* homogeneous gas reaction in which HfF<sub>4</sub> and SiH(CH<sub>3</sub>)<sub>3</sub> swap ligands to yield HfHF<sub>3</sub> and SiF(CH<sub>3</sub>)<sub>3</sub>: r2SCAN-D4//ωB97X-D3(BJ) (remark: not checked against measurements) reaction enthalpy at 298 K 64.5 kJ/mol
* gas-phase reaction SiHClI<sub>2</sub> + HCl → SiCl<sub>2</sub>I<sub>2</sub> + H<sub>2</sub>: CCSD(T)//ωB97X-D3(BJ) reaction enthalpy at 298 K -71.6 kJ/mol
* the gas-phase protolysis InH2(CH3) + H2 → InH3 + CH4: r2SCAN-D4//ωB97X-D3(BJ) reaction enthalpy at 298 K -36.5 kJ/mol
* homogeneous gas reaction in which MoO<sub>2</sub>Cl<sub>2</sub> and SiF<sub>4</sub> swap ligands to yield MoO<sub>2</sub>ClF and SiClF<sub>3</sub>: r2SCAN-D4//ωB97X-D3(BJ) (remark: not checked against measurements) reaction enthalpy at 298 K 54.2 kJ/mol
* the gas-phase oxidative addition Pt(CH3)2(CO)2 + CH3CH2I → Pt(C2H5)(CH3)2I(CO)2: PBE0-D3(BJ)//ωB97X-D3(BJ) (remark: the same calculation in ωB97M-V missed its lab check on transition metals' reaction enthalpies) reaction enthalpy at 298 K -3.9 kJ/mol
* gas-phase abstraction Rh(MeCp)(chd) + F → Rh(cyclo[CH2CHCHCHCHCH])(MeCp) + HF, chd: 1,3-cyclohexadiene: r2SCAN-D4//ωB97X-D3(BJ) (remark: the same calculation in ωB97M-V missed its lab check on transition metals' reaction enthalpies) reaction enthalpy at 298 K -220.8 kJ/mol
* Rh(acac)(COD) + SiH<sub>2</sub>I<sub>2</sub> → Rh(COD)I + SiH<sub>2</sub>IOC(CH<sub>3</sub>)(CHC(CH<sub>3</sub>)(O)) (gas phase), acac: acetylacetonate, cod: 1,5-cyclooctadiene: r2SCAN-D4//ωB97X-D3(BJ) (remark: not checked against measurements) reaction enthalpy at 298 K 31.3 kJ/mol
* WBr5 + CH3SH → W(CH3S)Br4 + HBr (gas-phase protonolysis): r2SCAN-D4//ωB97X-D3(BJ) (remark: the same calculation in ωB97M-V missed its lab check on transition metals' reaction enthalpies; strong spin-orbit coupling is left out) reaction enthalpy at 298 K -29.4 kJ/mol
* gas-phase reaction of the precursor Rh(hfac)(CO) with the co-reactant H<sub>2</sub>O, giving RhH(hfac)(OH)(CO) by oxidative addition, hfac: hexafluoroacetylacetonate: PW6B95-D3(BJ)//ωB97X-D3(BJ) (remark: the same calculation in ωB97M-V missed its lab check on transition metals' reaction enthalpies; a species has a lower, rearranged form) reaction enthalpy at 298 K -15.2 kJ/mol
* the gas-phase reaction Hf(CH3O)(MeCp)2(CH3) + cyclo[NHSiH2NHSiH2] → Hf(NHSiH2NHSiH2(cyclo[C(CH3)CHCHCHCH]))(CH3O)(MeCp)(CH3), second reactant: a molecular model of a silazane ring of two Si; surface modeled: silicon nitride: PBE0-D3(BJ)//ωB97X-D3(BJ) (remark: not checked against measurements; the new group bends back onto the metal, which a surface may not allow; a structure keeps a stray imaginary mode) reaction enthalpy at 298 K -1.1 kJ/mol
* gas-phase reaction MoH2Cp2 + Si(NH2)4 → MoH2(NH2)Cp + Si(NH2)3(cyclo[CHCHCHCHCH]), second reactant: a molecular model of an amino group; surface modeled: silicon nitride: PW6B95-D3(BJ)//ωB97X-D3(BJ) (remark: not checked against measurements) reaction enthalpy at 298 K 270.5 kJ/mol
* gas-phase ligand exchange Ti(N(CH3)2)4 + AlI3 → Ti(N(CH3)2)3I + Al(N(CH3)2)I2: PBE0-D3(BJ)//ωB97X-D3(BJ) (remark: not checked against measurements) reaction enthalpy at 298 K -60.2 kJ/mol
* gas-phase oxidative addition of Si<sub>2</sub>H<sub>6</sub> to the ruthenium complex Ru(cod)(CO)<sub>2</sub>, yielding Ru(SiH<sub>3</sub>)<sub>2</sub>(cod)(CO)<sub>2</sub>, cod: 1,5-cyclooctadiene: PBE0-D3(BJ)//ωB97X-D3(BJ) (remark: the same calculation in ωB97M-V missed its lab check on transition metals' reaction enthalpies) reaction enthalpy at 298 K -164.0 kJ/mol
* the gas-phase insertion Pt(CH3)2(CO)2 + SiHCl → Pt(SiHClCH3)(CH3)(CO)2: CCSD(T)//ωB97X-D3(BJ) (remark: the same calculation in ωB97M-V missed its lab check on transition metals' reaction enthalpies) reaction enthalpy at 298 K -285.1 kJ/mol
* gas-phase reaction Nb(CH<sub>3</sub>O)F<sub>4</sub> + CH<sub>3</sub>OH → Nb(CH<sub>3</sub>O)<sub>2</sub>F<sub>3</sub> + HF: r2SCAN-D4//ωB97X-D3(BJ) (remark: the same calculation in ωB97M-V missed its lab check on transition metals' reaction enthalpies) reaction enthalpy at 298 K 18.2 kJ/mol
* gas-phase oxidative addition Rh(C2H4)(acac) + N2H4 → Rh(C2H4)(acac)(NH2)2, acac: acetylacetonate: PBE0-D3(BJ)//ωB97X-D3(BJ) (remark: the same calculation in ωB97M-V missed its lab check on transition metals' reaction enthalpies) reaction enthalpy at 298 K -101.0 kJ/mol
* gas-phase reaction of SiH<sub>3</sub>N(CH<sub>3</sub>)<sub>2</sub> with CH<sub>3</sub>SH giving SiH<sub>2</sub>(N(CH<sub>3</sub>)<sub>2</sub>)(SCH<sub>3</sub>) and H<sub>2</sub>: PBE0-D3(BJ)//ωB97X-D3(BJ) reaction enthalpy at 298 K -60.1 kJ/mol
* the gas-phase silylation NbI5 + SiHCl3 → Nb(SiCl3)I4 + HI: PBE0-D3(BJ)//ωB97X-D3(BJ) (remark: not checked against measurements) reaction enthalpy at 298 K 78.6 kJ/mol
* gas-phase reaction Zr(NH<sub>2</sub>)<sub>2</sub>Cl<sub>2</sub> + NH<sub>3</sub> → Zr(NH<sub>2</sub>)<sub>3</sub>Cl + HCl: r2SCAN-D4//ωB97X-D3(BJ) (remark: the same calculation in ωB97M-V missed its lab check on transition metals' reaction enthalpies) reaction enthalpy at 298 K 98.0 kJ/mol
* gas-phase reaction Al(C<sub>2</sub>H<sub>5</sub>)<sub>2</sub>(CH<sub>3</sub>O) + CH<sub>3</sub>OH → Al(C<sub>2</sub>H<sub>5</sub>)(CH<sub>3</sub>O)<sub>2</sub> + C<sub>2</sub>H<sub>6</sub>: CCSD(T)//ωB97X-D3(BJ) reaction enthalpy at 298 K -149.0 kJ/mol
* homogeneous gas reaction AlH(CH<sub>3</sub>)<sub>2</sub> + F → AlH(CH<sub>2</sub>)(CH<sub>3</sub>) + HF (abstraction by F): r2SCAN-D4//ωB97X-D3(BJ) reaction enthalpy at 298 K -161.3 kJ/mol
* homogeneous gas-phase silylation step NbBr<sub>5</sub> + SiH<sub>2</sub>Cl<sub>2</sub> → Nb(SiHCl<sub>2</sub>)Br<sub>4</sub> + HBr: r2SCAN-D4//ωB97X-D3(BJ) (remark: not checked against measurements; an atom bridges the metal and another atom in the product) reaction enthalpy at 298 K 98.0 kJ/mol
* the gas-phase protolysis MoCl2F4 + HCl → MoCl3F3 + HF: PBE0-D3(BJ)//ωB97X-D3(BJ) (remark: the same calculation in ωB97M-V missed its lab check on transition metals' reaction enthalpies) reaction enthalpy at 298 K 14.8 kJ/mol
* gas-phase reaction CrO<sub>2</sub>Cl<sub>2</sub> + N<sub>2</sub>H<sub>4</sub> → CrO<sub>2</sub>(NH<sub>2</sub>NH)Cl + HCl: CCSD(T)//ωB97X-D3(BJ) (remark: the same calculation in ωB97M-V missed its lab check on transition metals' reaction enthalpies) reaction enthalpy at 298 K -26.1 kJ/mol